IrPdYb in Imma by SevenNet-l3i5 (machine-learned potential) → ΔE$_f$ -0.61 eV/atom
Ni$_2$CoVSi$_5$ in Imm2 by LDA (remark: doubtful: it includes the strain energy of another functional's geometry) → ΔE$_f$ -0.51 eV/atom
Al$_3$Cu$_3$Ir$_2$ in P3m1 by HSE06 (remark: doubtful: it includes the strain energy of another functional's geometry) → ΔE$_f$ -0.43 eV/atom
BiInSe$_2$ in R3m by PBEsol → ΔE$_f$ -0.34 eV/atom
Nb6Mo5Ru in Immm by PBEsol → ΔE$_f$ -0.17 eV/atom
CaP in P-62m by LDA → ΔE$_f$ -1.17 eV/atom
Li$_2$BrI in I$\bar{4}$2d by r2SCAN → ΔE$_f$ -1.67 eV/atom
HfCu$_2$Se$_2$Te in C2/m by optB88-vdW (remark: doubtful: it includes the strain energy of another functional's geometry) → ΔE$_f$ -0.67 eV/atom